Formula & Case & Theory & Remark & O 1s BE shift vs. mean O BE of the defect-free film [eV] \\
\hline
InGaZnO$_{4}$ quenched into the amorphous state at 270 K ps⁻¹ & O atom (neighbours Ga at 1.86 Å (which has 4 O), Ga at 2.10 Å (4 O), In at 2.16 Å (6 O), In at 2.23 Å (6 O); 2.35 Å from the defect) at interstitial H (charge -1; as H on metal; nearest metals Ga at 1.7 Å, Ga at 1.8 Å, Ga at 2.5 Å, In at 2.8 Å and Ga at 3.2 Å) & HSE06 ΔSCF on r²SCAN geometries & not checked against measurements; a learned potential made the glass; usually not the lowest form at this charge; includes a lasting rearrangement of the glass; without the cell's charged background, about 0.2 eV higher per unit of positive charge & 0.47 \\